## K₂Na₂PbO₄ (potassium sodium lead oxide) (space group C2/m)
r²SCAN50 results
calculated band gap: 4.9 eV

## Ca-Ni-Pd compound Ca₂NiPd (space group Fm-3m)
hybrid DFT (HSE06) results
volume: 21 Å³ per atom

## HPbSeCl (space group C2/m), +3% biaxial strain in the (001) plane
hybrid DFT (HSE06) results
calculated band gap: 2.4 eV

## FrLaO₂ (francium lanthanum oxide) (space group P6₃/mmc)
HSE03+SOC results
calculated band gap: 3.8 eV

## MgZr₃P (magnesium zirconium phosphide) (space group Pm-3m)
DFT (LDA) results
remark: without LO-TO splitting
top optical phonon: 520 cm⁻¹

## Ta-Cu compound TaCu (space group Cmcm)
DFT-PBEsol results
bulk modulus: 193 GPa

## Hf-Zr compound HfZr₂ (space group P6/mmm)
DFT (r2SCAN) results
resistivity times mean free path, ρλ (in the basal plane): 15.51 10⁻¹⁶ Ω m²
resistivity times mean free path, ρλ (along c): 14.77 10⁻¹⁶ Ω m²

## Ca-Cd-Al compound Ca₃Cd₂Al (space group P4/mmm), at the lattice parameters of Ca₃Mg₂Al
rev-vdW-DF2 results
density of states within about 0.2 eV of the Fermi level: 0.606 states/eV per atom

## Nb₂BC (space group Amm2)
WC results
density of states within about 0.2 eV of the Fermi level: 0.384 states/eV per atom
mean Fermi velocity: 6.145 10⁵ m/s

## Pb₂ClF₅ (space group I4mm)
hybrid DFT (HSE06) results
energy of formation: -1.9 eV per atom

## AsPO₂F₆ (space group P-1)
rVV10 results
calculated smallest direct gap: 4.066 eV

## ScAgSe₂ (scandium silver selenide) (space group R3m), under uniaxial strain of +3% in the [0001] direction, other dimensions fixed
DFT (r2SCAN) results
lowest optical phonon at the zone centre (negative if imaginary): 40.27 cm⁻¹
mean electronic relative permittivity: 8.299
long-wavelength refractive index (mean over directions): 2.881

## C (carbon) (space group Fd-3m), under uniaxial strain of -1.5% in the [110] direction, other dimensions fixed
hybrid DFT (HSE06) results
calculated smallest direct gap: 6.722 eV
lab value: unstrained C (diamond, Fd-3m): smallest direct gap 7.3 eV (Γ25'v to Γ15c)

## ordered Hg₀.₅Cd₀.₅S (space group P3m1)
PET-OMAD-S (machine-learned potential) results
bulk modulus: 59 GPa

## W3Te4 (space group P63/m)
DFT-PBEsol results
volume: 23 Å³ per atom

## La-Pt-Ga compound LaPtGa (space group P6₃/mmc)
hybrid DFT (HSE06) results
remark: doubtful: it includes the strain energy of another functional's geometry
energy of formation: -1.1 eV per atom

## FrCs₄HBr₄ (space group I4/m), [100] axis strained uniaxially by +3%
hybrid DFT (HSE06) results
calculated smallest direct gap: 4.048 eV
energy relative to the unstrained cell: 2.018 meV/atom
uniaxial stress, positive in tension: 0.440 GPa

## Sr₂TiAlO₆ (strontium titanium aluminum oxide) (space group Fm-3m)
DFT (r2SCAN) results
electron-phonon coupling constant λ: 0.158
electrons' mean free path at 300 K: 7.285 nm

## ordered In₀.₂₅Al₀.₇₅Sb (space group P-43m), pressurized to 1 GPa
GW (G0W0 from HSE06) results
calculated smallest direct gap: 1.604 eV

## Sr₂CdSi (strontium cadmium silicide) (space group Amm2)
MS2 results
calculated band gap: 0.0 eV

## ZnPb₃S₃Se (space group R3m), at the lattice parameters of SnPb₃S₃Se
DFT-PBEsol results
lowest optical phonon at the zone centre (negative if imaginary): -44.96 cm⁻¹

## Ti-Nb-Cr compound TiNb₂Cr (space group P4/mmm)
rSCAN results
remark: doubtful: it includes the strain energy of another functional's geometry
energy of formation: 0.1 eV per atom

## Ag₂HgGeTeSSe₂ (space group P1)
SG4 results
volume: 26 Å³ per atom

## GaAlBAs₃ (space group P3m1)
LC-ωPBE results
calculated smallest direct gap: 5.837 eV